Simulation summary

- monoclinic Nb2Mo4IrPt (Pm), uniaxially strained by +1.6% along [010]: PET-OMAD-S (machine-learned potential) average volume per atom 15.8 Å³/atom